Simulation summary

cubic diamond (C), defect pair of Mg at a substitutional site and Be at a substitutional site, most stable geometry for each charge state
functional: HSE
change in defect formation energy at -1.5% volumetric strain under hydrostatic deformation, charge state 0: 459 meV
change in defect formation energy at +1.5% volumetric strain under hydrostatic deformation, charge state 0: -456 meV
ΔE$_{f}$ at -2% biaxial strain in the (001) plane, lowest-energy defect orientation, q = 0: 1031 meV
ΔE$_{f}$ at +2% biaxial strain in the (001) plane, lowest-energy defect orientation, q = 0: -1114 meV
strain-induced shift in formation energy for the lowest-energy defect orientation, uniaxial stress along [110], -1% strain, q = 0: 223 meV
strain-induced shift in formation energy for the lowest-energy defect orientation, uniaxial stress along [110], +1% strain, q = 0: -311 meV

HfZrO$_{4}$ [Pc, no. 7], defect pair of a Sc-on-Hf substitution and a Sc-on-Hf substitution, alloy with ordered site occupancies, energetically preferred defect structure taken separately for each charge
functional: HSE
remark: the pair may not be bound; not checked against measurements
change in defect formation energy at -1.5% volumetric strain under hydrostatic deformation, charge state -2, Fermi level at the VBM: 45 meV
change in defect formation energy at +1.5% volumetric strain under hydrostatic deformation, charge state -2, Fermi level at the VBM: -44 meV
E$_{form}$(ε$_{biax}$ = -2%) − E$_{form}$(ε$_{biax}$ = 0), (001) plane, q = -2, E$_{F}$ = E$_{V}$: -7 meV
E$_{form}$(ε$_{biax}$ = +2%) − E$_{form}$(ε$_{biax}$ = 0), (001) plane, q = -2, E$_{F}$ = E$_{V}$: -40 meV
ΔE$_{f}$ (q = -2, E$_{F}$ = E$_{VBM}$) at -1% strain under uniaxial stress along [100]: -45 meV
ΔE$_{f}$ (q = -2, E$_{F}$ = E$_{VBM}$) at +1% strain under uniaxial stress along [100]: 38 meV

Si$_{2}$N$_{2}$O [Cmc2$_{1}$, no. 36], defect pair of a P-on-Si substitution and a P-on-Si substitution, most stable geometry for each charge state
functional: HSE
remark: not checked against measurements
change in defect formation energy at -1.5% volumetric strain under hydrostatic deformation, charge state 0: -18 meV
change in defect formation energy at +1.5% volumetric strain under hydrostatic deformation, charge state 0: 24 meV
formation energy at -2% (001) biaxial strain relative to the unstrained crystal, q = 0: 77 meV
formation energy at +2% (001) biaxial strain relative to the unstrained crystal, q = 0: -59 meV
ΔE$_{f}$ (q = 0) at -1% strain under uniaxial stress along [100]: -52 meV
ΔE$_{f}$ (q = 0) at +1% strain under uniaxial stress along [100]: 49 meV

β-Ga$_{2}$O$_{3}$, defect pair of an O interstitial and an In-on-Ga substitution, most stable geometry for each charge state
functional: HSE
remark: the pair may not be bound; not checked against measurements
change in defect formation energy at -1.5% volumetric strain under hydrostatic deformation, charge state 0: 269 meV
change in defect formation energy at +1.5% volumetric strain under hydrostatic deformation, charge state 0: -260 meV
formation energy at -2% (001) biaxial strain relative to the unstrained crystal, q = 0: 442 meV
formation energy at +2% (001) biaxial strain relative to the unstrained crystal, q = 0: -435 meV
ΔE$_{f}$ (q = 0) at -1% strain under uniaxial stress along [100]: 20 meV
ΔE$_{f}$ (q = 0) at +1% strain under uniaxial stress along [100]: -18 meV

Ge, Cd at a substitutional site, most stable geometry for each charge state
functional: HSE
change in defect formation energy at -1.5% volumetric strain under hydrostatic deformation, charge state 0: 77 meV
change in defect formation energy at +1.5% volumetric strain under hydrostatic deformation, charge state 0: -77 meV
ΔE$_{f}$ at -2% biaxial strain in the (001) plane, lowest-energy defect orientation, q = 0: -12 meV
strain-induced shift in formation energy for the lowest-energy defect orientation, uniaxial stress along [110], +1% strain, q = 0: -80 meV

4H-SiC [P63mc], Be on Si's site next to Ga on Si's site, in its lowest form at each charge
functional: HSE
remark: the spin is unsure; not checked against measurements
change in defect formation energy at -1.5% volumetric strain under hydrostatic deformation, charge state 0: 73 meV
change in defect formation energy at +1.5% volumetric strain under hydrostatic deformation, charge state 0: -80 meV
formation energy at -2% (001) biaxial strain relative to the unstrained crystal, q = 0: -97 meV
formation energy at +2% (001) biaxial strain relative to the unstrained crystal, q = 0: -110 meV
strain-induced shift in formation energy for the lowest-energy defect orientation, uniaxial stress along [100], -1% strain, q = 0: -92 meV
strain-induced shift in formation energy for the lowest-energy defect orientation, uniaxial stress along [100], +1% strain, q = 0: -57 meV

alpha-quartz SiO2 [P3221], As on Si's site next to Hf on Si's site, in its lowest form at each charge
functional: HSE
remark: not checked against measurements
change in defect formation energy at -1.5% volumetric strain under hydrostatic deformation, charge state +1, Fermi level at the VBM: 53 meV
change in defect formation energy at +1.5% volumetric strain under hydrostatic deformation, charge state +1, Fermi level at the VBM: -44 meV
E$_{form}$(ε$_{biax}$ = -2%) − E$_{form}$(ε$_{biax}$ = 0), (001) plane, q = +1, E$_{F}$ = E$_{V}$: 118 meV
E$_{form}$(ε$_{biax}$ = +2%) − E$_{form}$(ε$_{biax}$ = 0), (001) plane, q = +1, E$_{F}$ = E$_{V}$: -77 meV
ΔE$_{form}$ (-1% strain, uniaxial stress ∥ [100], q = +1, E$_{F}$ at VBM, most stable orientation): -37 meV
ΔE$_{form}$ (+1% strain, uniaxial stress ∥ [100], q = +1, E$_{F}$ at VBM, most stable orientation): -50 meV

HfSiO4 [I41/amd], B on Si's site next to F on O's site, in its lowest form at each charge
functional: HSE
remark: the pair may not be bound; not checked against measurements
change in defect formation energy at -1.5% volumetric strain under hydrostatic deformation, charge state -2, Fermi level at the VBM: 3 meV
change in defect formation energy at +1.5% volumetric strain under hydrostatic deformation, charge state -2, Fermi level at the VBM: -26 meV
E$_{form}$(ε$_{biax}$ = -2%) − E$_{form}$(ε$_{biax}$ = 0), (001) plane, q = -2, E$_{F}$ = E$_{V}$: -146 meV
E$_{form}$(ε$_{biax}$ = +2%) − E$_{form}$(ε$_{biax}$ = 0), (001) plane, q = -2, E$_{F}$ = E$_{V}$: 47 meV
ΔE$_{form}$ (-1% strain, uniaxial stress ∥ [100], q = -2, E$_{F}$ at VBM, most stable orientation): -50 meV
ΔE$_{form}$ (+1% strain, uniaxial stress ∥ [100], q = -2, E$_{F}$ at VBM, most stable orientation): -4 meV

ZnO, defect pair of a S-on-O substitution and a S-on-O substitution, most stable geometry for each charge state
functional: HSE
remark: not checked against measurements
change in defect formation energy at -1.5% volumetric strain under hydrostatic deformation, charge state +2, Fermi level at the VBM: 400 meV
change in defect formation energy at +1.5% volumetric strain under hydrostatic deformation, charge state +2, Fermi level at the VBM: -395 meV
E$_{form}$(ε$_{biax}$ = -2%) − E$_{form}$(ε$_{biax}$ = 0), (001) plane, q = +2, E$_{F}$ = E$_{V}$: 398 meV
E$_{form}$(ε$_{biax}$ = +2%) − E$_{form}$(ε$_{biax}$ = 0), (001) plane, q = +2, E$_{F}$ = E$_{V}$: -478 meV
ΔE$_{form}$ (-1% strain, uniaxial stress ∥ [100], q = +2, E$_{F}$ at VBM, most stable orientation): 15 meV
ΔE$_{form}$ (+1% strain, uniaxial stress ∥ [100], q = +2, E$_{F}$ at VBM, most stable orientation): -70 meV

diamond cubic Si [Fd-3m], Zn on Si's site next to interstitial Cr, in its lowest form at each charge
functional: HSE
change in defect formation energy at -1.5% volumetric strain under hydrostatic deformation, charge state +1, Fermi level at the VBM: 90 meV
change in defect formation energy at +1.5% volumetric strain under hydrostatic deformation, charge state +1, Fermi level at the VBM: -89 meV
ΔE$_{f}$ at -2% biaxial strain in the (001) plane, lowest-energy defect orientation, q = +1, E$_{F}$ = E$_{VBM}$: 230 meV
ΔE$_{f}$ at +2% biaxial strain in the (001) plane, lowest-energy defect orientation, q = +1, E$_{F}$ = E$_{VBM}$: 5 meV
ΔE$_{form}$ (-1% strain, uniaxial stress ∥ [110], q = +1, E$_{F}$ at VBM, most stable orientation): 76 meV
ΔE$_{form}$ (+1% strain, uniaxial stress ∥ [110], q = +1, E$_{F}$ at VBM, most stable orientation): -27 meV

zinc-blende GaAs [F-43m], Ru on Ga's site, in its lowest form at each charge
functional: HSE
remark: the spin is unsure
change in defect formation energy at -1.5% volumetric strain under hydrostatic deformation, charge state -1, Fermi level at the VBM: -12 meV
change in defect formation energy at +1.5% volumetric strain under hydrostatic deformation, charge state -1, Fermi level at the VBM: 11 meV
ΔE$_{f}$ at -2% biaxial strain in the (001) plane, lowest-energy defect orientation, q = -1, E$_{F}$ = E$_{VBM}$: -160 meV
ΔE$_{f}$ at +2% biaxial strain in the (001) plane, lowest-energy defect orientation, q = -1, E$_{F}$ = E$_{VBM}$: -260 meV
ΔE$_{form}$ (-1% strain, uniaxial stress ∥ [110], q = -1, E$_{F}$ at VBM, most stable orientation): -101 meV
ΔE$_{form}$ (+1% strain, uniaxial stress ∥ [110], q = -1, E$_{F}$ at VBM, most stable orientation): -54 meV

monoclinic ZrO$_{2}$ [P2$_{1}$/c, no. 14], defect pair of an Y-on-Zr substitution and a C-on-O substitution, most stable geometry for each charge state
functional: HSE
remark: the supercell may bias an open shell's anisotropy; not checked against measurements
change in defect formation energy at -1.5% volumetric strain under hydrostatic deformation, charge state 0: 177 meV
change in defect formation energy at +1.5% volumetric strain under hydrostatic deformation, charge state 0: -163 meV
formation energy at -2% (001) biaxial strain relative to the unstrained crystal, q = 0: 461 meV
formation energy at +2% (001) biaxial strain relative to the unstrained crystal, q = 0: -474 meV
ΔE$_{f}$ (q = 0) at -1% strain under uniaxial stress along [100]: 104 meV
ΔE$_{f}$ (q = 0) at +1% strain under uniaxial stress along [100]: -109 meV

wurtzite BeO [P63mc], B on Be's site next to F on O's site, in its lowest form at each charge
functional: HSE
remark: not checked against measurements
change in defect formation energy at -1.5% volumetric strain under hydrostatic deformation, charge state 0: 112 meV
change in defect formation energy at +1.5% volumetric strain under hydrostatic deformation, charge state 0: -112 meV
formation energy at -2% (001) biaxial strain relative to the unstrained crystal, q = 0: 247 meV
formation energy at +2% (001) biaxial strain relative to the unstrained crystal, q = 0: -289 meV
strain-induced shift in formation energy for the lowest-energy defect orientation, uniaxial stress along [100], -1% strain, q = 0: -48 meV
strain-induced shift in formation energy for the lowest-energy defect orientation, uniaxial stress along [100], +1% strain, q = 0: -135 meV

zinc-blende InP [F-43m], Os on In's site, in its lowest form at each charge
functional: HSE
change in defect formation energy at -1.5% volumetric strain under hydrostatic deformation, charge state +1, Fermi level at the VBM: -98 meV
change in defect formation energy at +1.5% volumetric strain under hydrostatic deformation, charge state +1, Fermi level at the VBM: 95 meV
ΔE$_{f}$ at -2% biaxial strain in the (001) plane, lowest-energy defect orientation, q = +1, E$_{F}$ = E$_{VBM}$: -49 meV
ΔE$_{f}$ at +2% biaxial strain in the (001) plane, lowest-energy defect orientation, q = +1, E$_{F}$ = E$_{VBM}$: 244 meV
ΔE$_{form}$ (-1% strain, uniaxial stress ∥ [110], q = +1, E$_{F}$ at VBM, most stable orientation): 21 meV
ΔE$_{form}$ (+1% strain, uniaxial stress ∥ [110], q = +1, E$_{F}$ at VBM, most stable orientation): 61 meV

MgO [Fm-3m], Ga on Mg's site next to Li on Mg's site, in its lowest form at each charge
functional: HSE
remark: the pair may not be bound; not checked against measurements
change in defect formation energy at -1.5% volumetric strain under hydrostatic deformation, charge state -2, Fermi level at the VBM: 255 meV
change in defect formation energy at +1.5% volumetric strain under hydrostatic deformation, charge state -2, Fermi level at the VBM: -253 meV
ΔE$_{f}$ at -2% biaxial strain in the (001) plane, lowest-energy defect orientation, q = -2, E$_{F}$ = E$_{VBM}$: 347 meV
ΔE$_{f}$ at +2% biaxial strain in the (001) plane, lowest-energy defect orientation, q = -2, E$_{F}$ = E$_{VBM}$: -528 meV
ΔE$_{form}$ (-1% strain, uniaxial stress ∥ [110], q = -2, E$_{F}$ at VBM, most stable orientation): 33 meV
ΔE$_{form}$ (+1% strain, uniaxial stress ∥ [110], q = -2, E$_{F}$ at VBM, most stable orientation): -213 meV

rutile SnO$_{2}$ [P4$_{2}$/mnm, no. 136], Ta-on-Sn substitution, most stable geometry for each charge state
functional: HSE
remark: not checked against measurements
change in defect formation energy at -1.5% volumetric strain under hydrostatic deformation, charge state +1, Fermi level at the VBM: -44 meV
change in defect formation energy at +1.5% volumetric strain under hydrostatic deformation, charge state +1, Fermi level at the VBM: 44 meV
E$_{form}$(ε$_{biax}$ = -2%) − E$_{form}$(ε$_{biax}$ = 0), (001) plane, q = +1, E$_{F}$ = E$_{V}$: -66 meV
E$_{form}$(ε$_{biax}$ = +2%) − E$_{form}$(ε$_{biax}$ = 0), (001) plane, q = +1, E$_{F}$ = E$_{V}$: 52 meV
ΔE$_{f}$ (q = +1, E$_{F}$ = E$_{VBM}$) at -1% strain under uniaxial stress along [100]: -8 meV
ΔE$_{f}$ (q = +1, E$_{F}$ = E$_{VBM}$) at +1% strain under uniaxial stress along [100]: 4 meV